Computed values

## GaB5N5P (P3m1)
GFN1-xTB (tight binding) results
electronic density of states near the Fermi level (within about 0.4 eV): 0.119 states/eV per atom

## Mg6As3Bi (#166)
rSCAN results
electronic density of states near the Fermi level (within about 0.2 eV): 0.063 states/eV per atom